Computed values

La2PdPtGa4Al8 (space group I4/mmm, #139) / r2SCAN+rVV10 (remark: doubtful: it includes the strain energy of another functional's geometry) / energy of mixing from LaPdGa2Al4 and LaPtGa2Al4 in the P4/mmm structure: 1.565 meV/atom